Computed values

With PBEsol, we obtain for Ca₇Ni₄Sn₁₃ (space group P4/m) (r²SCAN geometry) an average Fermi velocity of 3.84 ×10⁵ m/s.